First-principles data

Task: estimate the r2SCAN+rVV10 result for NiAuSn2Bi4 (space group Pmn21).
Answer: volume 26.2 Å³/atom